DFT results

formula	space group	method	mean distance between the zirconium site and the 6 closest atoms [Å]
Sn₃ZrSSe₇	Cm, monoclinic	r2SCAN+rVV10	2.673
Zr2Ta2Se7Te	Pm	r2SCAN+D3(BJ)	2.711